First-principles data

When Si<sub>Al</sub>-Hf<sub>Al</sub> in wurtzite AlN (P6<sub>3</sub>mc) (charge +1, spin 1/2, about C1 symmetry, nucleus: Al with 4 N at 1.86 to 1.89 Å, 3.18 Å from the atom with the most spin) is calculated with PBEsol on HSE06 geometries (remark: sensitive to the k-mesh; the isotropic part lacks core polarization), the isotropic ²⁷Al hyperfine coupling a is 38.3 MHz and the axial ²⁷Al hyperfine coupling b (A∥ = a + 2b) is 2.05 MHz.